Calculated properties

| formula | symmetry | method | result |
|---|---|---|---|
| Rb$_2$PBr$_5$ | I4mm | r²SCAN+rVV10 shifted to the HSE06 gap | ordinary refractive index at 589 nm 2.23; index of refraction for c-polarized light (589 nm) 1.86 |
| Ir$_2$Sr$_3$C | C2/c | r²SCAN | EFG V$_{zz}$ (C) -4.56 ×10²¹ V/m²; quadrupole asymmetry parameter for carbon 0.09 |
| Na3MgIn3Br8 | R-3m | HSE06 | calculated minimum direct band gap 3.45 eV; calculated energy gap including spin-orbit interaction 2.82 eV |
| Ni$_3$Cs$_2$F$_8$ | C2/m | r²SCAN+U | ΔH$_f$ -2.50 eV/atom |
| christelite (Cu$_2$Zn$_3$(SO$_4$)$_2$(OH)$_6$·4H$_2$O) | - | r²SCAN | B/G ratio 2.40; longitudinal wave velocity 4.58 km s⁻¹; shear sound velocity 2.37 km s⁻¹; Debye velocity 2.65 km s⁻¹; T$_D$ 377 K; minimum lattice thermal conductivity κ$_{min}$ 1.2 W/mK |
| TiMnKS$_3$ | P$\bar{1}$ | r²SCAN | effective mass of electrons along the crystallographic b axis 0.47 mₑ; electron effective mass perpendicular to the ab plane 11 mₑ |
| ZnPd$_9$Zr$_2$ | P4/mmm | r²SCAN | interband contribution to ε$_2$ at 0.5 eV 32; interband contribution to ε$_2$ at 0.75 eV 24; interband contribution to ε$_2$ at 1 eV 9.4; interband contribution to ε$_2$ at 1.25 eV 11; interband contribution to ε$_2$ at 1.5 eV 20; interband contribution to ε$_2$ at 2 eV 39 |
| Ga$_3$Zn$_4$Ba$_2$Ge | P$\bar{4}$m2 | r²SCAN | volume-specific absorption cross-section σ$_{abs}$/V of a small sphere in H₂O (400–700 nm) 16 μm²/μm³; volume-specific absorption cross-section σ$_{abs}$/V of a small sphere in H₂O (700–1350 nm) 6.7 μm²/μm³ |
| PdF$_3$ | P321 | r²SCAN | electronic DOS at the Fermi energy 0.23 per eV per atom |
| Rh$_3$V$_2$Nb | P4/mmm | r²SCAN | reflectance at 450 nm 65 %; reflectance at 550 nm 64 %; reflectance at 633 nm 64 %; reflectance at 650 nm 64 % |
| AgLa$_5$Te$_4$ | Immm | r²SCAN+rVV10 | 5s-projected electron count per Te site in the occupied bands 1.6; mean energy of the filled tellurium 5s states measured from the Fermi level -12.08 eV; 5p-projected electron count per Te site in the occupied bands 4.3; mean energy of the filled tellurium 5p states measured from the Fermi level -3.82 eV |
| AlZnZrMg | Pmmm | r²SCAN | closest Mg–Zn contact distance 2.89 Å; closest Zr–Al contact distance 2.89 Å |